First-principles data

In the lab, GdIr2 (Fd-3m) shows a saturation moment per atom of 2.3 μB (MgCu2 type, 0 K). According to r2SCAN meta-GGA, C15 GdIr$_2$ has a magnetic moment of 2.3 μB/atom.